Calculated properties

We ran BLYP on Mo$_{6}$Ta$_{5}$Zr in Immm and found that its computed bandgap energy is 0.0 eV.

When AlKS$_{2}$ in C2/c is calculated with hybrid DFT (HSE06), the min. internuclear distance is 2.252 angstrom.

We ran DFT (r2SCAN) on a (001) slab of AuLa$_{2}$ in Pnma (film thickness 9.4 Å) and found that its mean nearest-neighbour (NN) spacing is 2.994 angstrom, its geometric slab thickness excluding atomic radii is 7.901 angstrom and its min. internuclear distance is 2.935 angstrom.

When Mo$_{2}$Nb$_{2}$S$_{3}$Se$_{5}$ in P3m1 is calculated with rVV10, the DOS near E$_{F}$ (about ±0.4 eV) is 0.458 states/eV per atom.

When Ni-site Bi in NiB$_{2}$SiO$_{6}$ in R$\bar{3}$ (site fraction 1/7) is calculated with DFT (PBEsol), the substitution energy E$_{sub}$ is 1.0 eV.

We ran r2SCAN-L on HfNbS2Te2 in P2/m (remark: doubtful: it includes the strain energy of another functional's geometry) and found that its E$_{f}$ is -1.1 eV per atom.

When a thin (001)-oriented layer of CuPt$_{2}$ (≈11-Å-thick layer) is calculated with DFT (PBEsol), the DOS near E$_{F}$ (about ±0.2 eV) is 1.443 states/eV per atom.

We ran optPBE-vdW on the (110) surface of Ti8Ta in I4/mmm (18.4 Å film) and found that its vacuum work function is 4.3 eV.